Simulation summary

1. amorphous phase of In-Ga-Zn-O with 1:3:2 cation stoichiometry, Ga atom (bonded to 4 O; 3.27 Å from the defect) at an O vacancy (charge +2; the missing O was bonded to 1 In, 2 Ga and 1 Zn; nearest metals In at 2.0 Å, Ga at 2.3 Å, Zn at 2.4 Å, Ga at 2.4 Å and In at 2.7 Å): HSE06 on r²SCAN geometries (remark: such values missed their lab check; a learned potential made the glass; includes a lasting rearrangement of the glass) C_Q (e²qQ/h) of ⁷¹Ga -10.5 MHz
2. the gas-phase dissociative electron attachment e⁻ + Si(OMe)3(acac) → Si(OMe)2(acac)⁻ (rearranged) + OCH3, acac: acetylacetonato: r²SCAN-D4//ωB97X-D3(BJ) (remark: not checked against measurements) 0 K thermochemical threshold energy 2.47 eV
3. TiSi2 [Cmcm], C49 structure, axes a < c < b, in shear on (010) along [100], other stresses relaxed: DFT-r2SCAN (remark: past the first instability in r2SCAN) effective elastic constant of the slowest sound wave at shear strain γ = 21% -17.0 GPa
4. Al2O3 [#167], decohesion between adjacent (10-14) planes, corundum-type structure, a cut that shares one atomic plane's atoms between the two sides, with O outermost on both sides: DFT-r2SCAN (remark: not checked against measurements) relaxed work of separation W_sep in the 1×1 surface cell (both surfaces combined) 4.76 J m-2
5. amorphous InZnO_x (In/Zn = 1/5), hydroxyl's O at interstitial H (charge -1; with two electrons trapped on metals): DFT-r2SCAN (remark: such values missed their lab check; a learned potential made the glass; most sites may ionize in a larger cell; some sites include a lasting rearrangement of the glass; most sites are probably less stable than at charge +1) mean absolute ¹⁷O NQCC (C_Q) of 24 oxygen sites 4.93 MHz, minimum magnitude of the ¹⁷O quadrupolar coupling constant C_Q over 24 sites 3.17 MHz, ¹⁷O NMR quadrupolar coupling magnitude abs(C_Q), highest of 24 sites 6.98 MHz, ¹⁷O NQCC (C_Q) magnitude scatter (1σ, N = 24 sites) 1.10 MHz, mean magnitude of the ¹⁷O quadrupolar coupling constant C_Q over the 8 sites coordinated by 1 In and 2 Zn 4.41 MHz, ¹⁷O NQCC magnitude abs(C_Q), averaged over the 3 sites where it is bonded to 2 Zn 5.39 MHz
6. m-Hf0.5Zr0.5O2 (P21/c), epitaxial constraint: polar phase (011), biaxial strain 0%, orientation of lowest energy for this phase, 1 SQS, Hf16Zr16O64: r²SCAN+rVV10 (remark: not checked against measurements) computed band gap 4.56 eV
7. wurtzite AlN [#186], C–Be complex (CN–BeAl), +1 charge state, S = 1/2, symmetry close to Cs: PBEsol on HSE06 geometries (remark: this charge is never the stable one) total net spin on aluminum atoms 0.19 electrons, total net spin on beryllium atoms 0.00 electrons, total net spin on carbon atoms 0.50 electrons, total net spin on nitrogen atoms 0.31 electrons
8. Co(CH2CHCH2)(CO)3(ads) on CoSi2(111) (Si-term., 2.7 N(CH3)2/nm² preadsorbed), in-plane cell area 1.49 nm²: rev-vdW-DF2 (remark: this method missed its lab check on clean surfaces) E_ad (negative = bound) -0.70 eV, ΔΔE_ads vs. clean surface (positive = weaker binding) -0.14 eV